crystal; space group; case; theory; remark; result; lab value
HfSe3; P21/m; (001)-plane biaxial strain: -3%, cell clamped out of plane; rev-vdW-DF2; -; calculated VBM–CBM gap 0.00 eV; unstrained HfSe3 (ZrSe3 type, P21/m): optical gap 1.02 eV (diffuse reflectance spectroscopy)
Zr3NiO; Cmcm; uniaxially strained by -0.5% along [100]; EV93; -; DOS within ~0.2 eV of EF 0.704 states/eV per atom; -
Li3SbS3; R-3; (0001) biaxial strain, ε = +2%; DFT-LDA; -; direction-averaged hole mass mh (harmonic mean) 0.968 m0; -
Cd2SnS3; C2/m; C2/m atomic arrangement; MACE-MPA-0 (machine-learned potential); -; bulk modulus B 63 GPa; -
Sr2PtLi; R3m; -; PET-MAD-S 1.6 (machine-learned potential); -; atomic volume 32.9 Å³/atom; -
Zn4SeTe2S; Cm; -; SG4; -; atomic volume 24.2 Å³/atom; -
In2Ga2PAsSb2; Amm2; -; r2SCAN meta-GGA; -; "density ρ 5.338 g/cc; mean distance to the closest neighbouring atom 2.550 Å; lattice parameter a 4.301 Å; cell parameter along the b axis 8.507 Å; cell length c 12.22 Å; ⟨d⟩ from the Ga site to its 4 NNs 2.565 Å"; -
Cr6NiPt; Pm-3; -; PET-OMat-S (machine-learned potential); -; "speed of sound (longitudinal, polycrystalline) 5.505 km/s; S-wave velocity of the polycrystalline material 2.695 km/s; Debye temperature derived from elastic moduli 392.3 K"; -
SrCaCuO2F2; Cmcm; -; DFT (PBEsol); -; atomic volume 13.2 Å³/atom; -
LaRhP; P63/mmc; -; DFT (PBEsol); -; "DOS within ~0.2 eV of EF 0.897 states/eV per atom; Hill shear modulus 40.79 GPa; aggregate Young's modulus Y (VRH) 110.5 GPa; stiffness matrix element C11 212.4 GPa; stiffness matrix element C12 136.9 GPa; stiffness matrix element C13 79.79 GPa"; -
PdSi; Pm-3m; external pressure of 3 GPa; OFR2; -; "DOS within ~0.2 eV of EF 0.321 states/eV per atom; average electron speed at the Fermi level 9.563 10⁵ m/s; H − H(Pnma) 310.2 meV per atom"; -
K2TeI2Br2; P42/mnm; -; PET-OMAD-S (machine-learned potential); -; E_f -1.11 eV/atom; -
Mg2Sc2MnS6; C2/m; -; DFT (PBEsol); -; E_f -1.51 eV/atom; -
YC2; C2/c; -; DFT (PBEsol); -; Debye temperature derived from elastic moduli 451.3 K; -
Nb6MnMg; Pm-3; uniaxially strained by -0.8% along [111]; OFR2; doubtful; DOS within ~0.2 eV of EF 0.741 states/eV per atom; -
Co5Ge3; Cmmm; (010) biaxial strain, ε = +1.2%; PET-OMat-S (machine-learned potential); -; "strain energy per atom 3.158 meV per atom; mean in-plane stress σ∥ (positive = tensile) 3.510 GPa"; -